Calculated properties

* the reaction CH3NC(CH2)NCH3* + O* → CH3NC(CH2)NCH2* + OH* on Ru(10-11): optB88-vdW//rev-vdW-DF2 (remark: the same calculation in rev-vdW-DF2 missed its lab check) activation barrier from the separately adsorbed reactants 1.36 eV
* the reaction AlCl* + H* → Al* + HCl* on Mo(110): r2SCAN+rVV10//rev-vdW-DF2 (remark: the same calculation in rev-vdW-DF2 missed its lab check; a lower path, on which other bonds change too, may exist; a much lower path may exist) activation barrier from the separately adsorbed reactants 3.51 eV
* SiF* + H* → HF* + Si* on Ir(111): RPBE//rev-vdW-DF2 activation barrier from the separately adsorbed reactants 2.31 eV
* reaction RhCp(CO)2* + O* → Rh(cyclo[CCHCHCHCH])(CO)2* + OH* on Rh(211): r2SCAN+rVV10//rev-vdW-DF2 (remark: the same calculation in rev-vdW-DF2 missed its lab check; a bond is so stretched that an adsorbate may be little more than its pieces; the barrier may be far too high, as the path may not begin at the reactant's lowest pose; the slab's lower magnetic state isn't used) activation barrier from the separately adsorbed reactants 1.54 eV